First-principles data

crystal, case, theory, d_min(Ru-Cu) at the Ru solute [Å], Bader charge of the Ru solute [e], magnetic moment of the Ru solute (Hirshfeld) [μB], Voronoi volume VV of solute Ru [Å^3]
Ru at the fcc Cu Σ9 (114)[1-10] symmetric tilt GB, "solute at its minimum-energy site, area per solute 1.08 nm²", r2SCAN, 2.56, -0.20, 0.00, 12.8